crystal	symmetry	system	functional	result
tetragonal Al₂GaLaPt	I4mm, No. 107	-	r2SCAN	electrons per atom (filled shells, Ga 4s) 1.1; band centre from the Fermi level (filled shells, Ga 4s) -6.39 eV; electrons per atom (filled shells, Ga 4p) 2.3; band centre from the Fermi level (filled shells, Ga 4p) -2.59 eV; electrons per atom (filled shells, Al 3p) 2.0; band centre from the Fermi level (filled shells, Al 3p) -3.38 eV
Mn6Rh5Pt	Cmmm	-	r2SCAN	nearest neighbours (Mn–Rh) 2.62 Å; nearest neighbours (Mn–Pt) 2.65 Å
tetragonal ordered Ta₂W₀.₅Mo₀.₅	P4/mmm, No. 123	-	r2SCAN	field gradient Vzz (W) 3.32 ×10²¹ V/m²; field gradient's asymmetry (W) 0.00; field gradient Vzz (Mo) 0.58 ×10²¹ V/m²; field gradient's asymmetry (Mo) 0.00; quadrupole coupling size (Mo) 0.310 MHz; highest NQR line (Mo) 0.093 MHz
monoclinic Ga₄Mg₃Pd₂	C2/m, No. 12	-	r2SCAN	absorption of a small sphere in water (400 to 700 nm) 14 μm²/μm³; absorption of a small sphere in water (700 to 1350 nm) 4.4 μm²/μm³
orthorhombic AlO₃V	Pnma, No. 62	-	r2SCAN+U shifted to the HSE06 gap	refractive index at long wavelengths 2.10; electronic permittivity 4.39; refractive index at 589 nm 2.16; birefringence at long wavelengths 0.114; birefringence at 589 nm 0.136; Abbe number 20
rhombohedral Au₈Ca₃Sb	R3m, No. 160	-	r2SCAN	formation energy -0.56 eV per atom
TiReSi	P-62m	-	r2SCAN	absorption of a small sphere in water (400 to 700 nm) 7.7 μm²/μm³; absorption of a small sphere in water (700 to 1350 nm) 2.2 μm²/μm³
triclinic CuF₆Te	P1̄, No. 2	-	r2SCAN	calculated least direct gap 0.59 eV; calculated band gap with spin-orbit coupling 0.25 eV
orthorhombic Sc₆SnZn₅	Cmmm, No. 65	-	r2SCAN	elastic constant (C44) 71.0 GPa; elastic constant (C55) 75.7 GPa; elastic constant (C66) 17.6 GPa
tetragonal Ag₄GaSn₃Sr₂	P4̄m2, No. 115	119Sn nuclear gamma resonance (NGR) spectrum	r2SCAN	mean isomer shift against CaSnO3 or SnO2 1.98 mm/s
tetragonal Cr₂MoV	P4/mmm, No. 123	-	r2SCAN	mean interband ε2 from 800 to 2500 nm 22
tetragonal Al₄Ba₂Ga₃Pd	P4̄m2, No. 115	-	r2SCAN	permittivity at 633 nm (ε1) 2.6; permittivity at 633 nm (ε2) 28